{"compound": "ordered Ta0.75Nb0.25C", "space_group": "Cmmm", "method": "GGA-PBE", "longest Nb–X distance (X = first-shell neighbor) [angstrom]": 2.251}
{"compound": "IrPt", "space_group": "R-3m", "system": "+3% (10-10) biaxial strain", "method": "MACE-MPA-0 (machine-learned potential)", "remark": "without LO-TO splitting", "highest-frequency Γ mode without LO–TO splitting [cm⁻¹]": 152}
{"compound": "S3TaTl", "space_group": "Pnma", "system": "+2.25% strain along [100], no Poisson relaxation", "method": "GGA-PBEsol", "strain energy per atom [meV/atom]": 1.074, "applied uniaxial stress (σ > 0 for tension) [GPa]": 0.834}
{"compound": "CsCuF6Fe", "space_group": "C2/c", "method": "PBE+U", "net magnetic moment μ [μ_B/atom]": 0.00}
{"compound": "C3Nb2Ta", "space_group": "Immm", "system": "-1% (001) biaxial strain", "method": "r²SCAN", "average volume per atom [Å³ per atom]": 11.1}
{"compound": "C2Ta2Ti", "space_group": "R-3m", "method": "PET-OMat-S (machine-learned potential)", "elastic modulus C44 [GPa]": 120.1, "isotropic Poisson ratio (VRH)": 0.260, "polycrystalline P-wave velocity [km s⁻¹]": 6.008, "transverse acoustic velocity vT in polycrystalline form [km s⁻¹]": 3.419, "elastic-constant Debye temperature TD [K]": 487.4}
{"compound": "ZrNbTi2O8", "space_group": "C222", "system": "+0.8% biaxial strain in the (010) plane", "method": "GGA-PBE", "net magnetic moment μ [μ_B/atom]": 0.04}
{"compound": "Ge7Si5", "space_group": "P3m1", "method": "LAK", "average volume per atom [Å³ per atom]": 22.5}
{"compound": "Ag3Al4Cu3La2", "space_group": "Amm2", "system": "+1.6% [010] uniaxial strain", "method": "r²SCAN", "average DOS within approximately ±0.4 eV of the Fermi level [states/eV per atom]": 0.424, "strain energy per atom [meV/atom]": 1.629, "applied uniaxial stress (σ > 0 for tension) [GPa]": 1.675}
{"compound": "MgGeSb2", "space_group": "Pna21", "system": "-1% biaxial strain in the (001) plane", "method": "GGA-PBEsol", "longest Ge–X distance (X = first-shell neighbor) [angstrom]": 2.658, "out-of-plane strain normal to (001) [%]": 0.729}
{"compound": "HfN3Ta2", "space_group": "P-3m1", "method": "PET-MAD-S 1.6 (machine-learned potential)", "elastic modulus C44 [GPa]": 166.9, "isotropic Poisson ratio (VRH)": 0.326, "polycrystalline P-wave velocity [km s⁻¹]": 5.135, "transverse acoustic velocity vT in polycrystalline form [km s⁻¹]": 2.607, "elastic-constant Debye temperature TD [K]": 391.3}
{"compound": "Ag5Au3Sb4", "space_group": "Pmm2", "method": "DFT-LDA", "formation energy from the elements [eV atom⁻¹]": 0.10}